{"formula": "PF3 adsorbed on Si-terminated CoSi2(111)", "xc": "rev-vdW-DF2", "remark": "this method missed its lab check", "Ead (negative = bound) [eV]": -1.23, "formation energy relative to HF(g), PH3(g) and H2(g) [eV]": -2.63}
{"formula": "displacement of 2 H2O from aqueous [Ru(H2O)6]³⁺ by one C4H4O6²⁻ ion to form [Ru(C4H4O6)(H2O)4]⁺", "case": "ligand, in any protonation state: L-tartrate", "xc": "PBE0-D3(BJ)/SMD//B3LYP-D4 with no outer waters", "remark": "the same calculation in ωB97M-V/SMD missed its lab check; the method's mean absolute error on like measurements is 8.8 log units", "log10 of the association constant at 25 °C": 25.1}
{"formula": "reaction Ti(N(CH3)2)3* → Ti(N(CH3)2)2* + N(CH3)2* on Si-terminated C49-TiSi2(021) (axes a < c < b)", "xc": "RPBE//rev-vdW-DF2", "ETS − EIS, with the adsorbed reactant as initial state [eV]": 0.08}
{"formula": "a shorted capacitor of tetragonal (P4mm) KNbO3 (001) between Pt(001) electrodes", "case": "17 cation planes thick, ending in NbO2, fcc Pt strained to fit the film, abrupt single-domain model", "xc": "RPBE on r2SCAN+rVV10 geometries", "remark": "not checked against measurements; sensitive to the k-mesh; carriers spilled into the film in r2SCAN+rVV10, so barriers and fields reflect a pinned band edge, not the interface", "out-of-plane electric field in the film (negative when opposite to the polarization) [MV/cm]": -1.4}
{"formula": "amorphous In-Ga-Zn oxide (In:Ga:Zn = 4:2:3)", "case": "O vacancy (charge +1; the missing O was bonded to 2 In and 2 Zn; nearest metals In at 2.0 Å, Zn at 2.2 Å, Zn at 2.6 Å, In at 3.2 Å and In at 3.5 Å)", "xc": "hybrid DFT (HSE06)", "remark": "not checked against measurements; a learned potential made the glass; it may ionize in a larger cell", "relative energy E_rel (zero at the mean of the two neighboring charge states, positive for a never-stable form) [eV]": 0.82}
{"formula": "amorphous InGaZnO4 (a-InGaZnO4)", "case": "O atom (bonded to 2 In and 2 Ga; 3.22 Å from the defect) at interstitial H (charge -1; as H on metal; nearest metals Ga at 1.6 Å, In at 2.5 Å, In at 2.8 Å, In at 3.1 Å and Ga at 3.2 Å)", "xc": "HSE06 on r2SCAN geometries", "remark": "such values missed their lab check; a learned potential made the glass; usually not the lowest form at this charge", "oxygen-17 quadrupolar coupling C_Q [MHz]": 3.87}
{"formula": "reactant complex of the gas-phase abstraction Al(CH3CH(CH3)O)(CH3)2 + OH → Al(CH3C(CH3)O)(CH3)2 + H2O", "case": "doublet", "xc": "ωB97X-D3(BJ)", "ΔS(298 K, 1 bar) relative to separated reactants [J/(mol K)]": -139.5, "r_Al–O (extra reactant–reactant bond) [Å]": 1.72, "MBO(Al–O) for the additional bond between reactants 1 and 2": 1.17, "q_Hirshfeld (first reactant fragment) [e]": 0.26, "net spin population on the first reactant fragment": 0.98}
{"formula": "gaseous SiCl(NH2)2", "case": "name: diamidochlorosilicon", "xc": "binary-encounter-Bethe (BEB) theory on Hartree-Fock orbitals with an ωB97M-V threshold", "remark": "not checked against measurements", "maximum total electron ionization cross section σ_max [Å²]": 11.2, "incident electron energy at maximum ionization cross section [eV]": 72}